According to r²SCAN, La3Pt2 (R-3) has an interband ε2 (0.5 eV) of 101, an interband ε2 (0.75 eV) of 59, an interband ε2 (1 eV) of 43, an interband ε2 (1.25 eV) of 34, an interband ε2 (1.5 eV) of 26 and an interband ε2 (2 eV) of 13.

At the r²SCAN level, triclinic ZnNi$_{8}$P$_{2}$ (#2) shows an interband ε2 (3 eV) of 11 and an interband ε2 (5 eV) of 7.1.

At the r²SCAN level, Sc4InAlN2 (P-6m2) shows an interband ε2 (3 eV) of 8.3 and an interband ε2 (5 eV) of 7.6.

At the r²SCAN level, rhombohedral Ag$_{3}$Ca$_{4}$ (#166) shows an interband ε2 (0.5 eV) of 89, an interband ε2 (0.75 eV) of 62, an interband ε2 (1 eV) of 34, an interband ε2 (1.25 eV) of 15, an interband ε2 (1.5 eV) of 9.2 and an interband ε2 (2 eV) of 4.7.

According to r²SCAN, U3Fe2Si7 (Cmmm) has an interband ε2 (3 eV) of 15 and an interband ε2 (5 eV) of 12.

According to r²SCAN, rhombohedral AuCo$_{2}$Ge$_{4}$ (#166) has an interband ε2 (0.5 eV) of 61, an interband ε2 (0.75 eV) of 25, an interband ε2 (1 eV) of 19, an interband ε2 (1.25 eV) of 20, an interband ε2 (1.5 eV) of 20 and an interband ε2 (2 eV) of 17.

According to r²SCAN, monoclinic Pd$_{3}$Mg$_{2}$P$_{2}$ (#12) has an interband ε2 (0.5 eV) of 42, an interband ε2 (0.75 eV) of 40, an interband ε2 (1 eV) of 30, an interband ε2 (1.25 eV) of 20, an interband ε2 (1.5 eV) of 18 and an interband ε2 (2 eV) of 14.

According to r²SCAN, Ti2PtIn (P4/mmm) has an interband ε2 (0.5 eV) of 71, an interband ε2 (0.75 eV) of 40, an interband ε2 (1 eV) of 26, an interband ε2 (1.25 eV) of 23, an interband ε2 (1.5 eV) of 20 and an interband ε2 (2 eV) of 16.

According to r²SCAN, orthorhombic Pd$_{4}$La$_{3}$ (#63) has an interband ε2 (3 eV) of 12 and an interband ε2 (5 eV) of 8.6.

According to r²SCAN, orthorhombic RhPtTe$_{2}$ (#38) has an interband ε2 (0.5 eV) of 58, an interband ε2 (0.75 eV) of 37, an interband ε2 (1 eV) of 26, an interband ε2 (1.25 eV) of 28, an interband ε2 (1.5 eV) of 19 and an interband ε2 (2 eV) of 18.

According to r²SCAN, orthorhombic Ga$_{2}$IrRhY$_{2}$ (#26) has an interband ε2 (0.5 eV) of 44, an interband ε2 (0.75 eV) of 37, an interband ε2 (1 eV) of 28, an interband ε2 (1.25 eV) of 23, an interband ε2 (1.5 eV) of 20 and an interband ε2 (2 eV) of 18.

At the r²SCAN level, monoclinic NiZr$_{2}$Ge$_{2}$ (#12) shows an interband ε2 (0.5 eV) of 54, an interband ε2 (0.75 eV) of 35, an interband ε2 (1 eV) of 26, an interband ε2 (1.25 eV) of 23, an interband ε2 (1.5 eV) of 22 and an interband ε2 (2 eV) of 21.

At the r²SCAN level, trigonal InAu$_{6}$Ca$_{2}$ (#164) shows an interband ε2 (0.5 eV) of 74, an interband ε2 (0.75 eV) of 64, an interband ε2 (1 eV) of 51, an interband ε2 (1.25 eV) of 35, an interband ε2 (1.5 eV) of 26 and an interband ε2 (2 eV) of 14.

According to r²SCAN+rVV10, Ba4Ge2Bi5 (P2/m) has an interband ε2 (0.5 eV) of 52, an interband ε2 (0.75 eV) of 27, an interband ε2 (1 eV) of 19, an interband ε2 (1.25 eV) of 18, an interband ε2 (1.5 eV) of 13 and an interband ε2 (2 eV) of 13.

According to r²SCAN, monoclinic Ga$_{2}$Zn$_{4}$Ca$_{3}$ (#12) has an interband ε2 (3 eV) of 9.9 and an interband ε2 (5 eV) of 4.8.

According to r²SCAN, tetragonal SnPbFr (#129) has an interband ε2 (3 eV) of 17 and an interband ε2 (5 eV) of 3.4.

At the r²SCAN+rVV10 level, tetragonal Sc$_{2}$Sr$_{2}$Sb$_{2}$S (#139) shows an interband ε2 (0.5 eV) of 22, an interband ε2 (0.75 eV) of 10, an interband ε2 (1 eV) of 5.8, an interband ε2 (1.25 eV) of 3.6, an interband ε2 (1.5 eV) of 3.4 and an interband ε2 (2 eV) of 7.1.

According to r²SCAN, tetragonal AlGa$_{2}$AgCa (#119) has an interband ε2 (0.5 eV) of 20, an interband ε2 (0.75 eV) of 24, an interband ε2 (1 eV) of 20, an interband ε2 (1.25 eV) of 13, an interband ε2 (1.5 eV) of 12 and an interband ε2 (2 eV) of 20.

At the r²SCAN level, cubic AlZn$_{2}$Mg$_{3}$ (#227) shows an interband ε2 (3 eV) of 8.5 and an interband ε2 (5 eV) of 1.6.

According to r²SCAN, hexagonal In$_{2}$ZnIr (#194) has an interband ε2 (3 eV) of 15 and an interband ε2 (5 eV) of 16.

At the r²SCAN level, ZnGe2P (Pmm2) shows an interband ε2 (3 eV) of 9.5 and an interband ε2 (5 eV) of 13.

According to r²SCAN, TaNb6Al (Pm-3) has an interband ε2 (0.5 eV) of 152, an interband ε2 (0.75 eV) of 99, an interband ε2 (1 eV) of 65, an interband ε2 (1.25 eV) of 47, an interband ε2 (1.5 eV) of 40 and an interband ε2 (2 eV) of 30.

According to r²SCAN, orthorhombic AlAu$_{2}$Sr$_{2}$ (#43) has an interband ε2 (3 eV) of 4.0 and an interband ε2 (5 eV) of 4.3.

At the r²SCAN level, Sc6GeSi2S3 (C2/m) shows an interband ε2 (0.5 eV) of 21, an interband ε2 (0.75 eV) of 16, an interband ε2 (1 eV) of 17, an interband ε2 (1.25 eV) of 16, an interband ε2 (1.5 eV) of 17 and an interband ε2 (2 eV) of 14.

According to r²SCAN, tetragonal ordered Mg$_{0.8}$Zn$_{0.2}$Ag (#123) has an interband ε2 (0.5 eV) of 41, an interband ε2 (0.75 eV) of 16, an interband ε2 (1 eV) of 6.6, an interband ε2 (1.25 eV) of 4.3, an interband ε2 (1.5 eV) of 5.3 and an interband ε2 (2 eV) of 18.

At the r²SCAN level, cubic InMgSr$_{2}$ (#225) shows an interband ε2 (3 eV) of 4.8 and an interband ε2 (5 eV) of 2.1.

At the r²SCAN level, tetragonal InHf$_{2}$Mg (#123) shows an interband ε2 (3 eV) of 11 and an interband ε2 (5 eV) of 9.1.

According to r²SCAN, ZrTiAu4 (P4/mmm) has an interband ε2 (3 eV) of 11 and an interband ε2 (5 eV) of 16.

According to r²SCAN, TiCoRuSn (F-43m) has an interband ε2 (3 eV) of 27 and an interband ε2 (5 eV) of 11.

At the r²SCAN level, hexagonal AuSc$_{4}$C$_{2}$S (#187) shows an interband ε2 (3 eV) of 12 and an interband ε2 (5 eV) of 7.0.

According to r²SCAN+rVV10, trigonal CuLaI (#164) has an interband ε2 (3 eV) of 3.9 and an interband ε2 (5 eV) of 4.3.

At the r²SCAN level, tetragonal PdMo$_{2}$Ta$_{3}$ (#123) shows an interband ε2 (3 eV) of 18 and an interband ε2 (5 eV) of 15.